| Compound | Functional | Shortest film–substrate distance [angstrom] |
|---|---|---|
| rhombohedral BaGeF6(10-10)/cubic In2O3(100) interface | r2SCAN+rVV10 | 2.19 |